Computed values

* Zr3AlC (P4/mbm, no. 127): r2SCAN meta-GGA bulk modulus 142 GPa
* GeSe2 (I-42d, no. 122): HSE06 hybrid DFT theoretical band gap 2.56 eV; vs experiment: GeSe2 (amorphous): optical gap 2.2 eV (optical absorption)